[r²SCAN] AuGeTeO6 [C2/c, no. 15]: rigidity modulus = 45.6 GPa, Young modulus = 121 GPa, negative ratio of transverse to axial strain = 0.32, mass density = 7.41 g cm⁻³, bulk modulus = 101 GPa, universal anisotropic index = 1.5
[r2SCAN+rVV10] C12H10N2O [Pc, no. 7]: rigidity modulus = 6.2 GPa, Young modulus = 16.0 GPa, negative ratio of transverse to axial strain = 0.29, mass density = 1.43 g cm⁻³, bulk modulus = 12.2 GPa, universal anisotropic index = 3.2
[r²SCAN] Al3Fe5B2 [P4/mbm, no. 127]: rigidity modulus = 56.3 GPa, Young modulus = 150 GPa, negative ratio of transverse to axial strain = 0.34, mass density = 5.90 g cm⁻³, bulk modulus = 153 GPa, universal anisotropic index = 5.6
[r²SCAN] Al2IrBa [R-3m, no. 166]: rigidity modulus = 34.1 GPa, Young modulus = 87.9 GPa, negative ratio of transverse to axial strain = 0.29, mass density = 6.50 g cm⁻³, bulk modulus = 66.8 GPa, universal anisotropic index = 3.9
[r²SCAN] BiPd6Mn [P4/mmm, no. 123]: rigidity modulus = 45.3 GPa, Young modulus = 124 GPa, negative ratio of transverse to axial strain = 0.36, mass density = 11.7 g cm⁻³, bulk modulus = 152 GPa, universal anisotropic index = 0.85
[r²SCAN] In8RuLa2 [P4/mmm, no. 123]: rigidity modulus = 40.2 GPa, Young modulus = 100 GPa, negative ratio of transverse to axial strain = 0.25, mass density = 7.77 g cm⁻³, bulk modulus = 65.8 GPa, universal anisotropic index = 0.01
[r2SCAN+rVV10] K3SbSe4 [R3c, no. 161]: rigidity modulus = 6.2 GPa, Young modulus = 16.6 GPa, negative ratio of transverse to axial strain = 0.34, mass density = 3.67 g cm⁻³, bulk modulus = 17.2 GPa, universal anisotropic index = 1.2
[r²SCAN] IrRh2W [Ama2, no. 40]: rigidity modulus = 168 GPa, Young modulus = 432 GPa, negative ratio of transverse to axial strain = 0.29, mass density = 17 g cm⁻³, bulk modulus = 336 GPa, universal anisotropic index = 0.07